Calculated properties

We ran SCAN+rVV10 on a Sr_Ba center (10-fold site) in Ba3VO5 in I4/mcm (sublattice concentration 1/12) and found that its net spin moment of the cell is 4 μB and its largest spin moment on one atom is 0.883 μB.